Computed values

Task: estimate the DD-PBE0 on HSE06 geometries result for Cl on O's site next to Mg on Zr's site in monoclinic ZrO2 [P21/c] (charge -2, spin 1/2, on the O site with 3 Zr at a mean 2.09 Å, about C1 symmetry, nucleus: Zr with 7 O at 2.07 to 2.27 Å, 3.18 Å from the atom with the most spin) (remark: hardly checked against measurements for such a metal; much of the isotropic part may be the PAW potential's error; the isotropic part is numerically unsure by about 3 MHz; the orbital term is left out, and may be large; the isotropic part lacks core polarization).
Answer: ⁹¹Zr isotropic hyperfine coupling constant 35.1 MHz